Calculated properties

r²SCAN gives DyMn6Sn6 (P6/mmm) a maximum sphere-projected spin moment m_s without 4f moments of 3.65 μB and an energy of the lowest competing magnetic order relative to the lowest altermagnetic order of -82 meV per magnetic atom. r²SCAN+U gives NaDyNiWO6 (P21) a maximum sphere-projected spin moment m_s without 4f moments of 1.70 μB and an energy of the lowest competing magnetic order relative to the lowest altermagnetic order of -4.3 meV per magnetic atom. r²SCAN gives NdMn2Ge2 (I4/mmm) a maximum sphere-projected spin moment m_s without 4f moments of 3.64 μB. r²SCAN predicts that K2Sm2IrO7 (R-3c) has a maximum sphere-projected spin moment m_s without 4f moments of 1.16 μB and an energy of the lowest competing magnetic order relative to the lowest altermagnetic order of -14 meV per magnetic atom.